First-principles data

Crystal  Space group  System  Method  Remark  Result
ordered Mg0.2Zn0.8Se  I-4, tetragonal  -  HSEsol  -  calculated min. direct gap 2.443 eV
Br1 H1 O1 Sr1(010)  C2/m, monoclinic  10.6 Å film  r²SCAN  -  EA 1.33 eV
C4 Si2 Ta1 Zr1  P1, triclinic  -  optPBE-vdW  doubtful: it includes the strain energy of another functional's geometry  mixing energy relative to TaSiC2 and ZrSiC2 in the Cm structure -9.021 meV per atom
Mo1 S8 W2 Zr1  Pmm2, orthorhombic  -  optB88-vdW  -  DOS within ~0.4 eV of E_F 0.283 states/eV per atom
ordered Ga0.375Al0.625As  Pmm2, orthorhombic  neutral arsenic vacancy defect (site 5 of 6), 64-atom cell, from the pure elements  r²SCAN+D3(BJ)  doubtful: it includes the strain energy of another functional's geometry  formation energy 4.36 eV
Cu1 Ga2 Te4  -  thin film exposing the (101) face, about 10 Å thick (on the ordered crystal's own axes), with Se for the outermost Te  DFT-LDA  -  DOS within ~0.2 eV of E_F 0.572 states/eV per atom
antiperovskite Co3PdN  -  neutral hydrogen interstitial, 35-atom cell  N12  -  DOS within ~0.4 eV of E_F 1.200 states/eV per atom; near-E_F spin polarization -56.19 %; total magnetic moment per cell 33.07 μ_B; maximum atom-resolved spin moment 1.480 μ_B
Ca2 Pb1(100)  Pnma, orthorhombic  18.4 Å film  DFT-LDA  doubtful: it includes the strain energy of another functional's geometry  surface energy σ 0.75 J/m^2
Ba1 Hf3 N4  P63/mmc, hexagonal  bismuth-for-hafnium substitution (site 2 of 2), 1 in 18  r²SCAN  -  a-axis length 3.293 Å; c-axis length 23.34 Å; ⟨d_NN⟩ (dopant site, 6-fold coordination) 2.489 Å; lattice volume change on a per-atom basis 1.777 %
Ag1 In1 Se2(11-20)  R3m, rhombohedral  4.3 Å film  vdW-DF-C09  -  ionisation energy 5.75 eV
Pt2 S1 Se7 Sn2  Cm, monoclinic  -  r²SCAN+rVV10  -  cell volume per atom 23.5 A^3/atom
Heusler ScCu2Al(110)  -  6.5 Å film  AM05  -  DOS within ~0.2 eV of E_F 0.561 states/eV per atom